Calculated properties

Calculations on the reaction [C4H9S]* + HfCp(NMe2)3 → NMe2* + [C4H9S]Hf(C5H5)(NMe2)2* (HfCp(NMe2)3 = (cyclopentadienyl)tris(dimethylamido)hafnium) at a full inhibitor layer of diethyl sulfide (bound by Et2S → C4H9S* + ½ H2; 2.7 per nm²) on bare Cu(111) (1.48 nm² cell) with optB88-vdW//r²SCAN+rVV10 (remark: not checked against measurements; an unconfirmed saddle) yield a transition-state energy (relative to the separated reactants) of 1.22 eV and an activation barrier (from the adsorbed state) of 2.16 eV.
With r²SCAN+rVV10, we obtain for the reaction [C2H3O2]* + MoO2Cl2 → Cl* + [C2H3O2]MoO2Cl at a full inhibitor layer of acetic acid (bound by AcOH + OH* → C2H3O2* + H2O; 3.4 per nm²) on amorphous WO3 with 4.1 OH/nm² (model of the native oxide on W) (supercell area of 1.46 nm²) (remark: not checked against measurements; one patch of a glass that a learned potential made) a transition-state energy (relative to the separated reactants) of 1.12 eV, an activation barrier (from the adsorbed state) of 2.05 eV, a reaction energy (from the separated reactants to the adsorbed products) of -0.24 eV and a reaction energy (from the separated reactants to the separated products) of 0.19 eV.
Calculations on the reaction [C5H4N]* + Ru(dmbd)(CO)3 → [C5H4N]Ru(dmbd)(CO)2* + CO (Ru(dmbd)(CO)3 = tricarbonyl(2,3-dimethylbutadiene)ruthenium) at a full inhibitor layer of pyridine (bound by pyridine → C5H4N* + ½ H2; 4.5 per nm²) on clean (100)-oriented TiN surface (supercell area of 1.78 nm²) with rev-vdW-DF2//r²SCAN+rVV10 (remark: not checked against measurements; a structure isn't fully relaxed; from a constrained structure, not a true saddle) yield a transition-state energy (relative to the separated reactants) of 5.87 eV.
With rev-vdW-DF2//r²SCAN+rVV10, we obtain for the reaction [C5H6O2]H* + Hf(MeCp)2Me(OMe) → [C5H6O2]Hf(MeCp)2(OMe)* + CH4 (Hf(MeCp)2Me(OMe) = methoxo(methyl)bis(methylcyclopentadienyl)hafnium) at a full inhibitor layer of acetylacetone (enol) (bound by Hacac → C5H7O2* + ½ H2; 2.5 per nm²) on Ru(0001) (clean surface) (supercell area of 1.57 nm²) (remark: not checked against measurements) a transition-state energy (relative to the separated reactants) of 0.50 eV, an activation barrier (from the adsorbed state) of 1.37 eV, a reaction energy (from the separated reactants to the adsorbed products) of -1.34 eV and a reaction energy (from the separated reactants to the separated products) of -1.12 eV.
Calculations on the reaction [C2H3O2]* + Hf(MeCp)2Me(OMe) → Me* + [C2H3O2]Hf(MeCp)2(OMe)* (Hf(MeCp)2Me(OMe) = methoxo(methyl)bis(methylcyclopentadienyl)hafnium) at a full inhibitor layer of acetic acid (bound by AcOH + OH* → C2H3O2* + H2O; 6.7 per nm²), less one molecule per cell, on amorphous HfO2 surface bearing 6.7 OH groups per nm² (supercell area of 1.19 nm²) with rev-vdW-DF2//r²SCAN+rVV10 (remark: not checked against measurements; one patch of a glass that a learned potential made) yield a transition-state energy (relative to the separated reactants) of 1.15 eV, an activation barrier (from the adsorbed state) of 1.84 eV and a reaction energy (from the separated reactants to the adsorbed products) of 0.69 eV.
Calculations on the reaction O-H* + Ru(EtCp)2 → O-Ru(EtCp)* + EtCpH (Ru(EtCp)2 = bis(ethylcyclopentadienyl)ruthenium) at a full inhibitor layer of butanoic acid (bound by nPrCOOH + OH* → C4H7O2* + H2O; 3.4 per nm²) on amorphous SiO2 with 4.1 OH per nm² (1.45 nm² cell) with HSE06-D3(BJ)//r²SCAN+rVV10 (remark: not checked against measurements; a higher saddle may lie on the way; one patch of a glass that a learned potential made; the slab has a lower form) yield a transition-state energy (relative to the separated reactants) of 3.60 eV and an activation barrier (from the adsorbed state) of 4.50 eV.
With rev-vdW-DF2 on r²SCAN+rVV10 geometries, we obtain for the reaction Si-C + NH3 → Si-NH2 + H-C of one molecule with one Si-C bond in hydrogenated amorphous silicon carbonitride (SiCN:H) with 39% H (modelled as Si36N22C28H54) (at one 1.89 Å bond picked for a low product, with the attacked Si bonded to 1 H, 1 N and 2 C, and the leaving C to 1 H and 3 Si at angles of 90°, 110° and 146° to the bond) (remark: barely checked against measurements; the glass is a bond-switching model; probably about 0.2 eV too low, to judge by coupled cluster on molecules) a transition-state energy (relative to the free gas and the empty glass) of 1.48 eV and an activation barrier (from the molecule's lowest state beside the bond) of 1.93 eV.
With optB88-vdW//r²SCAN+rVV10, we obtain for the reaction O-H* + GaMe3 → O-GaMe2* + CH4 (GaMe3 = trimethylgallium) at a full inhibitor layer of (dimethylamino)trimethylsilane (bound by SiMe3(NMe2) + H* → SiC3H9* + C2H7N; 2.7 per nm²) on amorphous Al2O3 surface bearing 7.2 OH groups per nm² (supercell area of 1.11 nm²) (remark: not checked against measurements; one patch of a glass that a learned potential made; the slab has a lower form) a transition-state energy (relative to the separated reactants) of 0.24 eV, an activation barrier (from the adsorbed state) of 1.00 eV, a shift of the transition-state energy by the inhibitor (inhibited less uninhibited surface, each at its best site) of 1.09 eV, a reaction energy (from the separated reactants to the adsorbed products) of -1.57 eV and a reaction energy (from the separated reactants to the separated products) of -1.34 eV.
With rev-vdW-DF2//r²SCAN+rVV10, we obtain for the reaction MoCl5 → MoCl4* + Cl* at a full inhibitor layer of butanoic acid (bound by nPrCOOH → C4H7O* + O* + ½ H2; 3.9 per nm²) on Mo(110) (clean surface) (supercell area of 1.54 nm²) (remark: not checked against measurements; the inhibitors move aside, over an unknown barrier; the top may be a constrained point on the way into the layer) a transition-state energy (relative to the separated reactants) of -0.75 eV.
Calculations on the reaction N-H* + MoO2Cl2 → N-MoO2Cl* + HCl at a full inhibitor layer of pinacolborane (bound by HBpin + H* → BC6H12O2* + H2; 1.7 per nm²) on amorphous Si3N4 with 4.3 NH2 and 4.3 NH per nm² (1.16 nm² cell) with optB88-vdW//r²SCAN+rVV10 (remark: not checked against measurements; an unconfirmed saddle; its edge-sharing tetrahedra may be unusually reactive; one patch of a glass that a learned potential made; the slab has a lower form) yield a transition-state energy (relative to the separated reactants) of 0.24 eV and an activation barrier (from the adsorbed state) of 1.12 eV.
Calculations on the reaction Si2Cl6 → Si2Cl3* + Cl* + Cl* + Cl* (in which further bonds part too) on W(110) (clean surface) (supercell area of 1.13 nm²) with optB88-vdW//r²SCAN+rVV10 (remark: r2SCAN+rVV10 missed its lab check on barriers) yield a transition-state energy (relative to the separated reactants) of -0.57 eV.
Calculations on the reaction Si-O + HBr → Si-Br + H-O of one molecule with one Si-O bond in amorphous Si2N2O (mean over 3 typical bonds) with r²SCAN on r²SCAN+rVV10 geometries (remark: barely checked against measurements; a learned potential made the glass; probably about 0.2 eV too low, to judge by coupled cluster on molecules; many such bonds gave no path; at some sites the attacked bond doesn't fully break) yield a transition-state energy (relative to the free gas and the empty glass) of 3.99 eV and an activation barrier (from the molecule's lowest state beside the bond) of 1.42 eV.
Calculations on the reaction OH* + aniline → NHPh* + H2O on hydroxylated monoclinic ZrO2 (-111) surface with a bridging OH density of 4.5 nm⁻² (supercell area of 1.33 nm²) with r²SCAN+rVV10 (remark: this method missed its lab check on barriers) yield a transition-state energy (relative to the separated reactants) of -1.17 eV.
With PBE0-D3(BJ) on r²SCAN+rVV10 geometries, we obtain for the reaction C=C + H2O → C(OH)-CH of one molecule with one C=C bond in amorphous carbon hydrogenated to 36 at.% H (model composition C96H54) (at one 1.35 Å bond picked for a low transition state, with the attacked C bonded to 3 C, and the double bond's other C to 3 C at angles of 109° and 115° to the bond) (remark: barely checked against measurements; the glass is a bond-switching model; probably about 0.2 eV too low, to judge by coupled cluster on molecules) a transition-state energy (relative to the free gas and the empty glass) of 2.00 eV and an activation barrier (from the molecule's lowest state beside the bond) of 2.16 eV.
Calculations on the reaction O-H* + Hf(NMe2)4 → O-Hf(NMe2)3* + HNMe2 (Hf(NMe2)4 = tetrakis(dimethylamido)hafnium) at a full inhibitor layer of ethanol (bound by EtOH + OH* → C2H5O* + H2O; 5.6 per nm²), less one molecule per cell, on Cu2O(100) with 5.6 bridging OH per nm² (a model of copper's native oxide) (1.43 nm² cell) with optB88-vdW//r²SCAN+rVV10 (remark: not checked against measurements) yield a transition-state energy (relative to the separated reactants) of 0.26 eV, an activation barrier (from the adsorbed state) of 1.12 eV, a reaction energy (from the separated reactants to the adsorbed products) of -0.18 eV and a reaction energy (from the separated reactants to the separated products) of -0.30 eV.
Calculations on the reaction Si-O + NH3 → Si-NH2 + H-O of one molecule with one Si-O bond in a-Al2SiO5 (attack on the Si of one SiO4 unit, at a 1.6 Å bond selected for a low-lying product, leaving O shared by 1 Si and 1 Al at an angle of 156°) with PBE0-D3(BJ) on r²SCAN+rVV10 geometries (remark: barely checked against measurements; a learned potential made the glass; other bonds change too; probably about 0.2 eV too low, to judge by coupled cluster on molecules; the search is unsure in glasses with a metal; the highest of 3 saddles; a higher saddle may lie on the way) yield a transition-state energy (relative to the free gas and the empty glass) of 0.96 eV.
Calculations on the reaction MoCl5 → MoCl4* + Cl* at a full inhibitor layer of bis(dimethylamino)dimethylsilane (bound by SiMe2(NMe2)2 + H* → SiC4H12N* + C2H7N; 2.0 per nm²) on amorphous TiO2 surface bearing 4.1 OH groups per nm² (supercell area of 1.46 nm²) with HSE06-D3(BJ)//r²SCAN+rVV10 (remark: not checked against measurements; its electronic state is in doubt; one patch of a glass that a learned potential made) yield a transition-state energy (relative to the separated reactants) of -0.66 eV and a shift of the transition-state energy by the inhibitor (inhibited less uninhibited surface, each at its best site) of 0.91 eV.